DFT results

compound, space group, case, method, remark, result
Si4O5N2 glass, -, "reaction Si-N + HF → Si-F + H-N of one molecule with one Si-N bond, for one 1.62 Å Si–N bond chosen for its low-energy transition state, attacked Si coordinated by 4 N, leaving N by 2 Si, Si–N–Si angle 142°", r²SCAN+rVV10, a learned potential made the glass; the attacked bond doesn't fully break, zero-point correction to the transition-state energy (relative to the free gas and the empty glass) -0.02 eV; zero-point correction to the reaction energy (from the free gas and the empty glass) 0.13 eV
unfunctionalized a-InGaZnO4, -, "reaction HfCl3* → HfCl2* + Cl* (further dissociation; following HfCl4 → HfCl3* + Cl*; the grafted Hf is bonded to three O of the surface), A_cell = 1.16 nm²", RPBE//r²SCAN+rVV10, not checked against measurements; one patch of a glass that a learned potential made; other bonds change too, reaction energy 0.17 eV
"hexafluorobutadiene adsorbed on hydroxylated α-Al2O3(0001), with 15.3 bridging OH per nm²", -, "coverage 0.73 per nm², intact", rev-vdW-DF2//r²SCAN+rVV10, not checked against measurements, adsorption energy (negative if bound) -0.52 eV
"bare Si(100), with buckled dimers (p(2×2)) versus methylated amorphous SiO2 (a model of SiOCH), with 2.8 Si-CH3 and 1.4 OH per nm²", -, "initial uptake of GeCl4 with no inhibitor, precursor at 10 Pa", transition-state theory on rev-vdW-DF2//r²SCAN+rVV10 (no better than guessing on published processes), "this method missed its lab check on sticking probabilities; first steps on ideal surfaces, not a film's selectivity; one patch of a glass that a learned potential made; the slab may have a lower form; this approach missed its lab check on selectivity; uptake on bare Si may be too low", log10 of the uptake rate on bare Si over that on SiOCH (400 °C) 7.8; log10 of the uptake rate on bare Si over that on SiOCH (500 °C) 7.0; log10 of the uptake rate on bare Si over that on SiOCH (600 °C) 6.3
non-polar orthorhombic (Pbcn) HfO2 with Y on 12.5% of the cation sites and Ta on 12.5% of the cation sites, -, "stress-free, one quasi-random Hf24Y4Ta4O64 cell", HSE06 on r²SCAN+rVV10 geometries, not checked against measurements, energy relative to the polar Pca21 phase -21.1 meV per formula unit
B2 RuAl, Pm-3m, vacancy of Ru, DFT-PBEsol, not checked against measurements, isotropic principal value of the elastic dipole (positive if it expands the crystal) -2.6 eV
C2H2 adsorbate on Mo(321), -, -, r²SCAN+rVV10//rev-vdW-DF2, the same calculation in rev-vdW-DF2 missed its lab check, adsorption energy (negative if bound) -4.17 eV; formation energy (against CH4(g) and H2(g)) 0.74 eV
β-trisilicon tetranitride, "P63/m, no. 176", "silicon–nitrogen divacancy (V_{Si}–V_{N}), charge +1, spin 1, on the N site with 3 Si at a mean 1.73 Å, about C1 symmetry, nucleus: N with 2 Si at 1.69 to 1.70 Å, with the most spin", PBEsol on HSE06 geometries, -, isotropic ¹⁴N hyperfine coupling a 16.4 MHz; axial ¹⁴N hyperfine coupling b (A∥ = a + 2b) 13.1 MHz; quadrupole coupling eQVzz/h of ¹⁴N 3.38 MHz; net spin on the atom (in its Voronoi cell) 0.655 electrons
Si2N2O, Cmc21, "Zn on Si's site, charge +1, spin 3/2, about C1 symmetry, nucleus: O with 1 Si at 1.58 Å and 1 Zn at 1.81 Å, 2.97 Å from the atom with the most spin", r²SCAN on HSE06 geometries, not fully relaxed; in a test radical the isotropic part was over 25% off the all-electron value, isotropic ¹⁷O hyperfine coupling a -4.85 MHz; axial ¹⁷O hyperfine coupling b (A∥ = a + 2b) -4.42 MHz
MoF2 + NH2⁺ product channel in the gas-phase dissociation of MoF2(NH2)⁺, -, -, ωB97M-V//ωB97X-D3(BJ), not checked against measurements, dissociation energy at 0 K 6.43 eV
interstitial O near the a-SiO2/a-InGaZnO4 interface, -, "InGaZnO4 (amorphous), 6.2 Å in from interface 2, first coordination shell 1 In + 1 O + 1 Zn at defect charge +2 vs. 2 Ga + 1 In + 1 Zn at -2", TASK, one site in one model; a metastable level in HSE06; the defect moves or rebonds away from this site; the same calculation in HSE06 missed its lab check, transition level above valence band of amorphous InGaZnO4 (0/-1) 1.10 eV
gas-phase reaction Li(OMe) → LiH + HCHO, -, -, PBE0-D3(BJ), not checked against measurements; the saddle lies below the separated products, activation enthalpy at 298 K (one step) 171.4 kJ/mol; activation entropy at 298 K and 1 bar (one step) 18 J/(mol K)
gas-phase reaction AlH(CH3)2 + H2O2 → Al(CH3)2(OOH) + H2, -, -, ωB97X-D3(BJ), -, "activation entropy at 298 K and 1 bar (from separated reactants, singlet path) -160.8 J/(mol K); zero-point contribution to the activation enthalpy (from separated reactants, singlet path) -1.4 kJ/mol"
reaction Ru(CH3C(O)CC(CH3)O)(acac)2* → Ru(acac)2* + CH3C(O)CC(CH3)O* on Ru/Si-terminated CsCl-type RuSi(110), -, acac: acetylacetonate, RPBE//rev-vdW-DF2, this method puts whole depositions too far uphill, reaction energy (each species adsorbed separately) -0.34 eV
clean Ge(001)-2×1, -, "reaction Si3H8(g) → SiH(SiH3)2* + H* (dissociative adsorption) at neighbouring atoms of two dimers in one row (bare Ge and bare Ge), 2.56 nm² cell", transition-state theory on HSE06-D3(BJ)//r²SCAN+rVV10, r2SCAN+rVV10 missed its lab check on barriers, "log10 of the rate of crossing the barrier in s⁻¹ (from the gas at 1 Torr, per free site, 300 °C) 2.4; log10 of the rate of crossing the barrier in s⁻¹ (from the gas at 1 Torr, per free site, 400 °C) 2.0; log10 of the rate of crossing the barrier in s⁻¹ (from the gas at 1 Torr, per free site, 500 °C) 1.8; log10 of the rate constant of crossing the barrier in s⁻¹ (from the adsorbed state, 300 °C) 5.7; log10 of the rate constant of crossing the barrier in s⁻¹ (from the adsorbed state, 400 °C) 6.7; log10 of the rate constant of crossing the barrier in s⁻¹ (from the adsorbed state, 500 °C) 7.4"
Mo2N, I41/amd, "free-standing 0.59 nm diameter [001] nanowire, 18 atoms per repeat, as Mo12N6, 300 K, current along the wire", PBEsol on rescaled r²SCAN geometries, "not checked against measurements; gapped, so only thermal carriers conduct and the value is very unsure", ballistic conductance 0.172 G₀; ballistic conductance per cross-sectional area 0.0497 ×10¹⁵ S/m²; ratio to the bulk's ballistic conductance per area 0.0557; ratio to the bulk's conductivity (at the same constant relaxation time) 0.0262